Computed values

According to ωB97M(2)//PBE0-D3(BJ), the gas-phase reaction ZrCp2Et2 → ZrCp2HEt + C2H4 (remark: not checked against measurements) has a heat of reaction at 298 K (ΔH, negative if exothermic) of 97.1 kJ mol⁻¹.
According to ωB97M-V//ωB97X-D3(BJ), the gas-phase reaction WF6 + Si(OCH3)(OSiH3)3 → W(CH3O)F5 + SiF(OSiH3)3 (second reactant: a molecular model of a methoxy group; surface modeled: silica) (remark: not checked against measurements) has a heat of reaction ΔH at 298 K of -48.9 kJ mol⁻¹, a reaction free energy ΔG at 100 °C and 1 bar of -54.0 kJ mol⁻¹, a reaction free energy ΔG at 200 °C and 1 bar of -55.5 kJ mol⁻¹, a reaction free energy ΔG at 300 °C and 1 bar of -57.0 kJ mol⁻¹ and a reaction free energy ΔG at 400 °C and 1 bar of -58.5 kJ mol⁻¹.
According to ωB97M-V//PBE0-D3(BJ), the gas-phase reaction Si(OtBu)4 → Si(OH)(OtBu)3 + Me2C=CH2 (remark: not checked against measurements) has a heat of reaction at 298 K (ΔH, negative if exothermic) of 70.5 kJ mol⁻¹, a reaction Gibbs energy, ΔrG, at T = 298 K and p = 1 bar of 8 kJ mol⁻¹, a reaction Gibbs energy, ΔrG, at T = 500 K and p = 1 bar of -37 kJ mol⁻¹ and a reaction Gibbs energy, ΔrG, at T = 700 K and p = 1 bar of -82 kJ mol⁻¹.
At the PBE0-D3(BJ)//ωB97X-D3(BJ) level, the gas-phase addition Nb((CH3)3CN)(N(CH3)2)3 + H2 → NbH((CH3)3CNH)(N(CH3)2)3 (remark: not checked against measurements) shows a heat of reaction ΔH at 298 K of 26.0 kJ mol⁻¹.